{"compound": "bare AlAs (110) surface", "system": "reaction H2S(g) → SH* + H* (dissociative adsorption; SH goes to the Al atom and H to the As atom) at two bonded surface atoms (bare Al and bare As), 1.36 nm² cell", "method": "RPBE//r2SCAN+rVV10", "remark": "not checked against measurements", "reactant adsorption energy (negative if bound) [eV]": -0.49, "final-state energy referenced to the separated reactants [eV]": -0.70}
{"compound": "hydroxylated α-Al2O3 (0001) with a bridging OH density of 15.3 nm⁻²", "system": "reaction O-H* + AlH3(NMe3) → O-AlH2(NMe3)* + H2 (first ligand exchange), 1.37 nm² cell", "method": "r2SCAN+rVV10", "remark": "not checked against measurements", "reactant adsorption energy (negative if bound) [eV]": -1.17, "energy of reaction ΔE_r (reactants and products both separated) [eV]": -1.59, "reaction energy at the best site found, after byproduct desorption and relative to the separated reactants [eV]": -1.87, "reaction energy from isolated reactants to adsorbed products (before desorption) [eV]": -1.68, "desorption energy of the gas-phase product [eV]": 0.09}
{"compound": "hydroxylated α-cristobalite SiO2(101) (single silanols, 4.9 OH/nm²)", "system": "reaction Al-O-H* + TiCl4 → Al-O-TiCl3* + HCl (next cycle's ligand exchange; following O-H* + AlMe3 → O-AlMe2* + CH4 and then O-AlMe2* + H2O → O-AlMe(OH)* + CH4 and then O-AlMe(OH)* + H2O → O-Al(OH)2* + CH4; the grafted Al is bonded to one O and one OH of the surface), 1.63 nm² cell", "method": "rev-vdW-DF2//r2SCAN+rVV10", "remark": "not checked against measurements; the starting surface has a lower form", "reactant adsorption energy (negative if bound) [eV]": -0.97, "energy of reaction ΔE_r (reactants and products both separated) [eV]": -0.50, "reaction energy from isolated reactants to adsorbed products (before desorption) [eV]": -0.69, "desorption energy of the gas-phase product [eV]": 0.19}
{"compound": "NH2/NH-terminated β-Si3N4(10-10) (4.5 NH2/nm², 4.5 NH/nm²)", "system": "etch step (*N)3SiF + HCl(g) → (*N)2SiClF + *NH (HCl breaking the Si-N back bond), 1.32 nm² cell", "method": "HSE06-D3(BJ)//r2SCAN+rVV10", "remark": "not checked against measurements; a proton is already shared or passed in the adsorbed state", "reactant adsorption energy (negative if bound) [eV]": -1.38}
{"compound": "monoclinic-phase HfO2(-111) with no adsorbates", "system": "reaction Zr(NMe2)4 → Zr(NMe2)3* + NMe2* (dissociative adsorption), 1.31 nm² cell", "method": "RPBE//r2SCAN+rVV10", "remark": "not checked against measurements", "adsorption energy before reaction (negative if bound) [eV]": -0.06, "energy change from the separated reactants to the product, at the best site located [eV]": -0.49}
{"compound": "hydroxylated (111) surface of bixbyite-type In2O3, bearing 3.4 bridging OH groups per square nanometre", "system": "reaction O-H* + Sn(tBu)(NMe2)3 → O-Sn(tBu)(NMe2)2* + HNMe2 (first ligand exchange), 1.78 nm² cell", "method": "HSE06-D3(BJ)//r2SCAN+rVV10", "remark": "not checked against measurements", "adsorption energy before reaction (negative if bound) [eV]": -1.76, "E_rxn (separated products vs. separated reactants) [eV]": -1.14, "E(separated products, best site found) − E(separated reactants) [eV]": -2.11, "reaction energy from separated reactants to adsorbed products, before desorption [eV]": -1.83, "desorption energy of the gaseous product [eV]": 0.69}
{"compound": "clean Si(111)-2×2 with adatoms", "system": "reaction GeCl4(g) → GeCl3* + Cl* (dissociative adsorption; GeCl3 goes to the Si rest atom and Cl to the Si adatom) at an adatom and the nearest rest atom (bare Si and bare Si), 1.54 nm² cell", "method": "HSE06-D3(BJ)//r2SCAN+rVV10", "remark": "not checked against measurements", "reactant adsorption energy (negative if bound) [eV]": -1.03, "final-state energy referenced to the separated reactants [eV]": -3.39}
{"compound": "ScF3(100) at its fivefold site", "system": "ligand transfer F* + SiCl4 → Cl* + SiFCl3, which hands Cl to a top Sc atom (originally bonded to 5 F), 1.62 nm² cell", "method": "r2SCAN+rVV10", "remark": "not checked against measurements", "adsorption energy before reaction (negative if bound) [eV]": -0.67, "reaction energy at infinite separation of both reactants and products [eV]": -0.50, "reaction energy from the separated reactants to the adsorbed products, before desorption [eV]": -0.87, "product desorption energy [eV]": 0.37}
{"compound": "H-terminated AlN(0001) apart from the reaction site", "system": "reaction Al(CH3)3(g) + NH2* → NH(Al(CH3)2)* + CH4(g) (exchange with a surface group; the two bonds swap partners) at a surface Al atom, H on three top atoms in four, a neighbouring Al bears H, 1.00 nm² cell", "method": "HSE06-D3(BJ)//r2SCAN+rVV10", "remark": "not checked against measurements; the surface rearranged as it relaxed", "adsorption energy before reaction (negative if bound) [eV]": -1.99}
{"compound": "bare GaAs(110)", "system": "reaction H2S(g) → SH* + H* (dissociative adsorption; SH goes to the Ga atom and H to the As atom) at two bonded surface atoms (bare Ga and bare As), 1.35 nm² cell", "method": "ωB97M-V//r2SCAN+rVV10", "remark": "not checked against measurements", "adsorption energy before reaction (negative if bound) [eV]": -0.76, "product energy referenced to the separated reactants [eV]": -0.94}
{"compound": "4H-polytype SiC(0001) carrying one OH on every surface Si atom", "system": "reaction O-H* + AlMe3 → O-AlMe2* + CH4 (first ligand exchange), 0.98 nm² cell", "method": "HSE06-D3(BJ)//r2SCAN+rVV10 with a ωB97M-V cluster correction", "remark": "not checked against measurements; on the hexagonally stacked one of this polytype's two terraces", "reactant adsorption energy (negative if bound) [eV]": -0.80, "energy of reaction ΔE_r (reactants and products both separated) [eV]": -2.45, "reaction energy from isolated reactants to adsorbed products (before desorption) [eV]": -2.61, "desorption energy of the gas-phase product [eV]": 0.16}
{"compound": "Cu(111) surface, no adsorbates or surface termination groups", "system": "reaction Cu(acac)2 → Cu(acac)* + acac* (dissociative adsorption), 0.88 nm² cell", "method": "rev-vdW-DF2//r2SCAN+rVV10", "remark": "not checked against measurements; a bond of the adsorbed molecule has already changed", "adsorption energy before reaction (negative if bound) [eV]": -1.45}
{"compound": "Si0.5Ge0.5(100)-(2×1) with its dimer atoms each bearing one Cl", "system": "etch step H(g) → H (on the site's own Ge), with the surface's Ge-Si and Ge-Cl parted, and Si-Cl formed (the first reaction of H• near the Ge-Si back bond of (*Si)GeCl3; once the site has reacted with 2 Cl2), at a site where one Ge atom starts bonded to Cl at 2.17, Cl at 2.17, Cl at 2.17, Si at 2.52 Å, 1.22 nm² cell", "method": "r2SCAN+rVV10", "remark": "not checked against measurements; includes the strain of a crowded layer; one random arrangement of the alloy", "adsorption energy before reaction (negative if bound) [eV]": -0.06}
{"compound": "otherwise H-terminated diamond (111) surface", "system": "reaction NH3(g) → NH2* + H* (dissociative adsorption) at two neighbouring top atoms (bare C and bare C), 0.88 nm² cell", "method": "HSE06-D3(BJ)//r2SCAN+rVV10", "remark": "not checked against measurements; a structure isn't fully relaxed; its electronic state is in doubt", "adsorption energy before reaction (negative if bound) [eV]": -0.23, "product energy referenced to the separated reactants [eV]": -3.36}
{"compound": "rutile TiO2(110), clean surface", "system": "reaction SiH3(NiPr2) → SiH3* + NiPr2* (dissociative adsorption), 1.15 nm² cell", "method": "RPBE//r2SCAN+rVV10", "remark": "not checked against measurements; sensitive to the slab's thickness", "adsorption energy before reaction (negative if bound) [eV]": 0.31, "product energy referenced to the separated reactants [eV]": 0.47, "energy change from the separated reactants to the product, at the best site located [eV]": 0.26}
{"compound": "LaF3(0001)", "system": "ligand transfer F* + AlH(CH3)2 → H* + AlF(CH3)2, which hands H to a top La atom (originally bonded to 9 F), 1.33 nm² cell", "method": "ωB97M-V//r2SCAN+rVV10", "remark": "not checked against measurements", "adsorption energy before reaction (negative if bound) [eV]": -1.77}